DFT results

Q: What does MACE-MPA-0 (machine-learned potential) give for intermetallic FePt₃Pd₂ in Pmmm?
A: The softest optical mode frequency at q = 0 (negative if unstable) is 32.07 cm^-1.

Q: What does PBEsol+D3 give for Ga2TeSe in R3m?
A: The softest optical mode frequency at q = 0 (negative if unstable) is 50.73 cm^-1.

Q: What does DFT (PBE) give for the zirconium hafnium oxide ZrHfO₄ in I4̄m2 (on the lattice of ZrTiO4) (remark: doubtful)?
A: The softest optical mode frequency at q = 0 (negative if unstable) is 65.84 cm^-1.

Q: What does PET-OMat-S (machine-learned potential) give for the ruthenium cobalt nickel silicide RuCoNiSi₆ in P3m1?
A: The softest optical mode frequency at q = 0 (negative if unstable) is 80.95 cm^-1.

Q: What does DFT (PBEsol) give for InAlPAs in Pmm2?
A: The softest optical mode frequency at q = 0 (negative if unstable) is 75.76 cm^-1.

Task: estimate the DFT-LDA result for In₂GaAs₂Sb in Imm2.
Answer: softest optical mode frequency at q = 0 (negative if unstable) 52.36 cm^-1

Q: What does DFT (PBEsol) give for ScGa2AlO6 in R3?
A: The softest optical mode frequency at q = 0 (negative if unstable) is 171.2 cm^-1.

Task: estimate the PET-OMat-S (machine-learned potential) result for intermetallic YNi₄Al₈ in I4/mmm.
Answer: softest optical mode frequency at q = 0 (negative if unstable) 94.76 cm^-1

Task: estimate the DFT (PBE) result for LiBeAs in P63/mmc (on the lattice of LiBeSb).
Answer: softest optical mode frequency at q = 0 (negative if unstable) 47.97 cm^-1, mean high-frequency relative permittivity 11.13 and long-wavelength refractive index n_∞ averaged over polarisation directions 3.336

Task: estimate the DFT (PBE) result for Si in P63/mmc.
Answer: softest optical mode frequency at q = 0 (negative if unstable) -115.2 cm^-1

Q: What does DFT (PBE) give for the tin silicide SnSi₃ in P4̄m2 (+1.5% biaxial strain in the (001) plane)?
A: The softest optical mode frequency at q = 0 (negative if unstable) is 99.87 cm^-1.

Q: What does vdW-DF-cx give for WCrS₂Se₂ in P3m1?
A: The softest optical mode frequency at q = 0 (negative if unstable) is 32.42 cm^-1.

Q: What does PBE+D3(BJ) give for the tantalum nickel sulfide Ta₂NiS₅ in Cmcm?
A: The softest optical mode frequency at q = 0 (negative if unstable) is 41.30 cm^-1.

Q: What does PET-MAD-S 1.6 (machine-learned potential) give for the silver copper antimonide AgCu₂Sb in P3m1?
A: The softest optical mode frequency at q = 0 (negative if unstable) is 24.86 cm^-1.

Q: What does PET-OMat-S (machine-learned potential) give for Al₆PAs₃Sb₂ in P3m1?
A: The softest optical mode frequency at q = 0 (negative if unstable) is 35.61 cm^-1.

Q: What does MACE-MPA-0 (machine-learned potential) give for the beryllium magnesium oxide BeMg₂O₃ in Imm2?
A: The softest optical mode frequency at q = 0 (negative if unstable) is 213.6 cm^-1.

Q: What does SevenNet-l3i5 (machine-learned potential) give for SrFCl in P6₃/mmc?
A: The softest optical mode frequency at q = 0 (negative if unstable) is 65.83 cm^-1.

Task: estimate the DFT (PBEsol) result for Ir2TlPb2 in P-3m1.
Answer: softest optical mode frequency at q = 0 (negative if unstable) 66.45 cm^-1

Task: estimate the DFT (PBE) result for the lanthanum iridium germanide LaIrGe₃ in I4mm (at 2 GPa).
Answer: softest optical mode frequency at q = 0 (negative if unstable) 90.83 cm^-1

Q: What does MACE-MPA-0 (machine-learned potential) give for cubic perovskite BaTiO₃ (at 4 GPa)?
A: The softest optical mode frequency at q = 0 (negative if unstable) is -192.2 cm^-1.

Q: What does Tersoff (force field) give for wurtzite SiGe (-4.5% uniaxial strain along [11-20], other dimensions held)?
A: The softest optical mode frequency at q = 0 (negative if unstable) is 127.0 cm^-1.

Q: What does MACE-MPA-0 (machine-learned potential) give for the strontium zirconium tin oxide Sr₂ZrSnO₆ in Pmm2?
A: The softest optical mode frequency at q = 0 (negative if unstable) is 10.30 cm^-1.

Q: What does DFT (PBEsol) give for intermetallic MoNi in P4/mmm (+1.6% biaxial strain in the (001) plane, other dimensions held)?
A: The softest optical mode frequency at q = 0 (negative if unstable) is 173.1 cm^-1.

Q: What does r2SCAN meta-GGA give for PbSi3C2Ge2 in P3m1?
A: The softest optical mode frequency at q = 0 (negative if unstable) is 55.57 cm^-1.